When the reaction O-Ru(C5H5)(CO)2* + H2O → O-Ru(OH)(CO)2* + CpH (co-reactant's ligand exchange; following O-H* + RuCpEt(CO)2 → O-Ru(C5H5)(CO)2* + C2H6; the grafted Ru is bonded to one O of the surface) on α-cristobalite SiO2(101) with 4.9 single silanols per nm² (1.63 nm² cell) is calculated with r2SCAN+rVV10, the length of the newly formed Ru-O bond in the product is 1.93 Å.

We ran harmonic transition-state theory on RPBE//rev-vdW-DF2 on the elementary step Ru(C2H5)(CO)2* + * → Ru(C2H5)(CO)* + CO* on Ru(0001) and found that its 200 °C forward rate constant, log10(k/s⁻¹) is 9.4, its 300 °C forward rate constant, log10(k/s⁻¹) is 9.9, its 400 °C forward rate constant, log10(k/s⁻¹) is 10.3 and its log₁₀(k_−1/s⁻¹), reverse step, per site with θ = 1 for each reacting adsorbate, T = 300 °C is 8.7.

When the reaction Ni(CH2CHCH2)2* → Ni(CH2CHCH2)(CH2CHCH)* + H* on Si-terminated NiSi2(111) is calculated with harmonic transition-state theory on rev-vdW-DF2 (remark: this method missed its lab check on barriers), the 200 °C forward rate constant, log10(k/s⁻¹) is 0.5, the 300 °C forward rate constant, log10(k/s⁻¹) is 2.6, the 400 °C forward rate constant, log10(k/s⁻¹) is 4.2, the log₁₀(k_−1/s⁻¹), reverse step, per site with θ = 1 for each reacting adsorbate, T = 300 °C is 3.5 and the base-10 logarithm of the reactive sticking coefficient at 300 °C is 0.0.

When tetragonal (P42/nmc) ZrO2 with Gd on 6.25% of the cation sites and Ta on 6.25% of the cation sites (stress-free, one quasi-random Zr28Gd2Ta2O64 cell) is calculated with r²SCAN (remark: the same calculation in r2SCAN+rVV10 missed its lab check), the orientationally averaged static dielectric constant, clamped cell is 58.1, the lowest principal low-frequency permittivity at constant strain, electronic plus ionic is 20.5, the intermediate principal static dielectric constant (strain-clamped) is 70.7 and the largest eigenvalue of the static dielectric tensor at fixed strain is 83.0.

When a single interstitial Rh atom in a-Ru70Ta30 (relaxed from the largest voids, mean over sites) is calculated with r²SCAN (remark: this method missed its lab check; a learned potential made the glass; other atoms move most in some hops; single hops understate the barrier to diffusion), the lowest single-hop migration barrier is 1.76 eV.

When migration of the Ti_W–V_W pair in W (Im-3m, #229) (path: the lowest for long-range travel) is calculated with r²SCAN, the migration energy ΔEm is 1.92 eV.

When an O atom (bonded to 1 In, 1 Ga and 1 Zn; to 1 In, 1 Ga and 2 Zn without the defect; 2.31 Å from the defect) at interstitial H (charge -1; as a hydroxyl; nearest metals In at 2.5 Å, In at 2.5 Å, In at 2.6 Å, Zn at 2.9 Å and Ga at 3.1 Å) in non-crystalline InGaZnO4 is calculated with HSE06 on r2SCAN geometries (remark: such values missed their lab check; a learned potential made the glass; metals trap two of the electrons, and in HSE06 such forms are almost never as stable as charge +1; includes a lasting rearrangement of the glass), the NQCC C_Q for ¹⁷O is 4.86 MHz.

When the gas-phase dissociative electron attachment e⁻ + CuFCl → CuCl⁻ + F is calculated with r2SCAN-D4//ωB97X-D3(BJ) (remark: not checked against measurements; an electronic state is unsure), the minimum energy thermochemically required for the reaction at 0 K is 2.25 eV.

We ran ωB97M-V//r2SCAN+rVV10 on Sn(NMe2)4 adsorbed on Si0.5Ge0.5(100)-(2×1), with one H on each dimer atom (coverage 0.82 per nm², intact) (remark: not checked against measurements; one random arrangement of the alloy; at best metastable, as a reacted form is lower in r2SCAN+rVV10) and found that its electronic adsorption energy ΔE_ads, exothermic negative is -0.82 eV.

We ran DD-PBE0 on HSE06 geometries on the vacancy–Y complex (V_O–Y_Hf) in monoclinic HfO2 (charge 0, spin 1/2, on the O site with 3 Hf at a mean 2.08 Å, about C1 symmetry, nucleus: O with 3 Hf at 2.05 to 2.11 Å, 2.11 Å from the atom with the most spin) (remark: the sign means little, as η is near 1) and found that its ¹⁷O NQCC is 1.32 MHz.

When the surface reaction CuH(ads) → Cu(ads) + H(ads) on Al-terminated θ-CuAl2(001) is calculated with rev-vdW-DF2 (remark: this method puts whole depositions too far uphill; the surface itself rearranges), the reaction energy for separately adsorbed reactants and products is 0.24 eV.

We ran r²SCAN on Na on Ti's site in tetragonal BaTiO3 (P4mm) (remark: the perfect host is probably unstable at 0 K) and found that its unpaired-electron count n_unp at a net charge of -2 is 1 and its unpaired-electron count n_unp at a net charge of -3 is 0.0.

When an In atom (with a share of the trapped electrons; neighbours O at 2.14, 2.28 and 2.50 Å; nearest metal Zn at 2.94 Å; 2.51 Å from the defect) at an O vacancy holding one H (charge -1; as H on metal; the missing O was bonded to 1 In, 1 Ga and 1 Zn; nearest metals Ga at 1.8 Å, Zn at 2.0 Å, In at 2.5 Å, Zn at 3.0 Å and Zn at 3.3 Å) in a-InGaZnO (In:Ga:Zn = 2:1:2) is calculated with r²SCAN (remark: not checked against measurements; a learned potential made the glass; it may ionize in a larger cell; metals trap two of the electrons, and in HSE06 such forms are almost never as stable as charge +1; includes a lasting rearrangement of the glass; without the cell's charged background, about 0.2 eV higher per unit of positive charge; with the core hole its sign may differ), the In 1s binding energy shift in the initial-state approximation, relative to the In mean in the pristine film is 0.20 eV and the ΔEB(In 1s, initial state) with respect to the same site in the defect-free cell is 0.46 eV.

We ran LAK + Landauer transport on the C-doped Σ5 (001) twist grain boundary of fcc Rh (interstitial, 2.77 solute atoms per nm²) (remark: the same calculation in r2SCAN missed its lab check on pure metals' clean boundaries; may not be converged) and found that its ΔγGB (specific resistance change from the clean GB) is 0.064 fΩ m², its areal resistance is 0.439 fΩ m², its average reflection probability R is 51.3 % and its Landauer conductance per unit cross-sectional area is 1.168 ×10¹⁵ S/m².

We ran LAK on Sc3Rh5B2 (P4/mbm) (r2SCAN structure) and found that its vF (Fermi-surface average) is 4.76 ×10⁵ m/s.

When the gas-phase reaction In(dmap) + H2O → In(OH) + Hdmap (dmap: 1-dimethylamino-2-propoxo) is calculated with CCSD(T)//PBE0-D3(BJ) (remark: not checked against measurements), the enthalpy change of the reaction at 298 K is 39.8 kJ mol⁻¹.